First-principles data

Within r2SCAN meta-GGA, Hf4Ni2Ga5 (P2/m, No. 10) is found to have a resistivity times mean free path along worst axis of 24.5 ×10⁻¹⁶ Ω m².
Mn4Pt15Sn (P4/mmm, No. 123) was studied in r2SCAN meta-GGA, where its resistivity times mean free path along worst axis equals 18.9 ×10⁻¹⁶ Ω m² and its spin polarisation of current equals 22 %.
Sc3TiNi4 (P4/mmm, No. 123) was studied in r2SCAN meta-GGA, where its resistivity times mean free path along worst axis equals 23.4 ×10⁻¹⁶ Ω m².
CaLaY2Fe (P4/mmm, No. 123) was studied in r2SCAN meta-GGA, where its resistivity times mean free path along worst axis equals 57.9 ×10⁻¹⁶ Ω m².
Within r2SCAN meta-GGA, FeCo2AuN (P4/mmm, No. 123) is found to have a resistivity times mean free path along worst axis of 16.9 ×10⁻¹⁶ Ω m² and a spin polarisation of current of 10 %.
Within r2SCAN meta-GGA, BaYSi2 (Cmcm, No. 63) is found to have a resistivity times mean free path along worst axis of 132 ×10⁻¹⁶ Ω m².
MnRh2Ir (I4/mmm, No. 139) was studied in r2SCAN meta-GGA, where its resistivity times mean free path along worst axis equals 29.2 ×10⁻¹⁶ Ω m².
La4IrPd (P21/m, No. 11) was studied in r2SCAN meta-GGA, where its resistivity times mean free path along worst axis equals 22.1 ×10⁻¹⁶ Ω m².
Nb12Al3Sb (Pmmm) was studied in r2SCAN meta-GGA, where its resistivity times mean free path along worst axis equals 14.5 ×10⁻¹⁶ Ω m².
Nb2SeS3 (R-3m) was studied in r²SCAN+rVV10, where its resistivity times mean free path along worst axis equals 150 ×10⁻¹⁶ Ω m².
Within r2SCAN meta-GGA, Hf6NiBi2 (P-62m) is found to have a resistivity times mean free path along worst axis of 79.2 ×10⁻¹⁶ Ω m².
La6GeSb2Se3 (C2/m, No. 12) was studied in r²SCAN+rVV10, where its resistivity times mean free path along worst axis equals 29.1 ×10⁻¹⁶ Ω m².
LiTh2Si2 (P4/mbm, No. 127) was studied in r2SCAN meta-GGA, where its resistivity times mean free path along worst axis equals 79.5 ×10⁻¹⁶ Ω m².
Ti2Rh3Ir3 (Pmmm, No. 47) was studied in r2SCAN meta-GGA, where its resistivity times mean free path along worst axis equals 10.1 ×10⁻¹⁶ Ω m².
Sc3TiAs4 (Cmmm, No. 65) was studied in r2SCAN meta-GGA, where its resistivity times mean free path along worst axis equals 22.8 ×10⁻¹⁶ Ω m².
MnCo3 (I4/mmm, No. 139) was studied in r2SCAN meta-GGA, where its resistivity times mean free path along worst axis equals 12.5 ×10⁻¹⁶ Ω m² and its spin polarisation of current equals 72 %.